DFT results

Within DD-PBE0 on HSE06 geometries, the (Ge_Si–H_i) defect complex in silicon (charge 0, spin 1/2, about C3v symmetry, nucleus: Si with 4 Si at 2.33 to 2.36 Å, 3.52 Å from the atom with the most spin, mean of 3 alike) (remark: this charge is never the stable one; probably depends on the cell's size) is found to have an integrated spin magnetization in the atom's Voronoi volume of 0.015 electrons.
Within PBEsol on HSE06 geometries, the point defect Cr_Si in 4H-silicon carbide (P6_3mc, no. 186) (4H polytype, charge -2, spin 2, on the quasi-cubic site of Si, about C3v symmetry, nucleus: Si with 4 C at 1.83 to 1.91 Å, 3.07 Å from the atom with the most spin, mean of 3 alike) is found to have an integrated spin magnetization in the atom's Voronoi volume of 0.011 electrons.